Simulation summary

The (311) surface of SbS2 (C2/m) was studied in r²SCAN+rVV10, where its surface energy equals 0.36 J/m2. The (11-22) surface of CaTiTeO6 (P312) was studied in DFT (r2SCAN), where its surface energy equals 0.99 J/m2. The (111) surface of AgSbTe2 (Fd-3m) was studied in DFT (r2SCAN) (remark: perhaps lowered by a distortion), where its surface energy equals 0.27 J/m2. the LuScPdB3C3Bi(10-17) surface (R3, #146) was studied in DFT (r2SCAN), where its surface energy equals 1.44 J/m2. Within DFT (r2SCAN), the CuScGe(311) surface (F-43m, #216) is found to have a surface energy of 1.77 J/m2. Within DFT (r2SCAN), the Ga2Se3(10-1) surface (C2/m, #12) (remark: perhaps lowered by a distortion) is found to have a surface energy of 0.11 J/m2. Within r²SCAN+U, the (10-10) surface of WO3 (P63/m) is found to have a surface energy of 0.22 J/m2. The (011) surface of BaLa2Th(BO3)4 (P-1) was studied in DFT (r2SCAN) (remark: may be polar), where its surface energy equals 0.79 J/m2. the Mo3B4(101) surface (Immm, #71) was studied in DFT (PBEsol), where its surface energy equals 2.44 J/m2. the Sn2AgSb3(13-1) surface (Cc, #9) was studied in r²SCAN+rVV10, where its surface energy equals 0.55 J/m2. The (100) surface of BeSiB2O6 (Fdd2) was studied in DFT (r2SCAN), where its surface energy equals 1.13 J/m2. Within DFT (r2SCAN), the Al2Pt3NbTi2Ge(101) surface (Imm2, #44) is found to have a surface energy of 1.70 J/m2.